With r2SCAN-D4//ωB97X-D3(BJ), we obtain for the reactant complex of the gas-phase reaction Hf(CH3O)3Cp + HOSiH2OSiH2OH → Hf(OSiH2OSiH2OH)(CH3O)2Cp + CH3OH (singlet; second reactant: a molecular model of a pair of neighbouring silanols; surface modeled: silica) (remark: not checked against measurements) an enthalpy relative to the separated reactants at 298 K of -71.7 kJ/mol.
Calculations on the reactant complex of the gas-phase ligand exchange MoI4 + Al(CH3)3 → Mo(CH3)I3 + Al(CH3)2I (triplet) with PBE0-D3(BJ)//ωB97X-D3(BJ) (remark: not checked against measurements) yield an enthalpy relative to the separated reactants at 298 K of -27.5 kJ/mol.